First-principles data

When a Cl atom (bonded to Hf of the surface) of reacted HCl (split into Cl (on Hf) and H (on O)) on clean a-HfO2 slab (coverage 0.84 per nm²) is calculated with HSE06 ΔSCF on r²SCAN+rVV10 geometries (remark: its lab check passed, but had no case like this; one small patch, and a learned potential made the glass; other products may be lower), the core-level Cl 2p3/2 binding energy (from the vacuum level of the adsorbate-free surface, calibrated to one measured line) is 203.61 eV.